DFT results

| formula | symmetry | case | theory | remark | E_vac − E_VBM [eV] | lab value |
|---|---|---|---|---|---|---|
| strontianite (SrCO3) | Pnma | (010) surface, 10.3 Å film | r2SCAN meta-GGA | - | 6.3 | - |
| As2S3 | - | sheet | revPBE+D3(BJ) | - | 5.6 | - |
| In2Al3P5 | Imm2 | (100) surface, 4.0 Å film | HSE06@PBE | - | 6.3 | - |
| rhombohedral GaAlAsSb | R3m | (11-20) surface, 8.3-Å-thick slab | DFT (PBE) | - | 4.9 | - |
| hexagonal InTe | P6₃/mmc | nanosheet, 2-layer slab | PBE+D3 | - | 5.1 | - |
| wurtzite CdSe | P63mc | (10-10) surface, 7.5 Å film | PBE+D4 | - | 5.7 | CdSe (wurtzite, P63mc): ionisation energy 6.5 eV |
| orthorhombic Cu₂WP₂Cl₂ | Fmm2 | nanosheet, 1-layer | PBE0 | doubtful | 5.4 | - |
| Tl2ClBr | R-3m | (11-20) surface, 6.8 Å film | DFT (PBEsol) | - | 5.2 | - |
| orthorhombic Bi₂Se₃ | Pnma | (001) surface, 11.4-Å-thick slab | MS2 | - | 5.5 | - |
| monoclinic ordered Sn₀.₅Ge₀.₅Se | P2₁/m | nanosheet, 1-layer | rev-vdW-DF2 | - | 4.9 | - |
| alpha-quartz SiO₂ | P3₂21 | (0001) surface, 5.5-Å-thick slab | DFT (PBE) | - | 8.3 | SiO2 (amorphous): ionisation energy 9.4 eV |
| tetragonal MgTaNbO₆ | P-42₁m | (100) surface, 9.5-Å-thick slab | DFT (PBEsol) | - | 8.0 | - |